When Ba₃CaTe₄ in Cmmm, no. 65 (+2% biaxial strain parallel to (001)) is calculated with r2SCAN, the total energy per atom referenced to zero strain is 6.086 meV per atom and the ⟨σ∥⟩ (tension positive) is 1.153 GPa.
When Ru₃Ir in Pmm2, no. 25 is calculated with PBEsol, the cell volume per atom is 13.5 Å3/atom.
When elemental silicon (Si) in C2/m, no. 12 (+4.5% biaxial strain parallel to (001)) is calculated with SCC-DFTB (tight binding), the total energy per atom referenced to zero strain is 42.14 meV per atom and the ⟨σ∥⟩ (tension positive) is 6.761 GPa.
When TiTa2V3N6 in P3m1 is calculated with r2SCAN, the heat of formation is -1.33 eV per atom.
We ran r2SCAN on Mg₂SeTe in I4̄2d, no. 122 (+0.75% biaxial strain parallel to (100)) and found that its calculated lowest direct band-gap energy E_dir is 2.995 eV.
When NaBiTi2O6 in R3 is calculated with SevenNet-0 (machine-learned potential), the heat of formation is -2.47 eV per atom.
When MgAg2In in Fm-3m is calculated with AM05, the DOS near EF (about ±0.2 eV) is 0.205 states/eV per atom and the mean carrier speed at the Fermi energy is 14.20 10⁵ m/s.
When Ca₃MgC₄N₈ in R3̄m, no. 166 is calculated with PET-OMAD-S (machine-learned potential), the Hill-averaged shear modulus GH is 22.33 GPa, the Young's modulus (Voigt–Reuss–Hill average) is 61.03 GPa, the elastic modulus C11 is 106.1 GPa, the elastic modulus C12 is 37.77 GPa, the elastic modulus C13 is 55.95 GPa and the elastic modulus C33 is 226.2 GPa.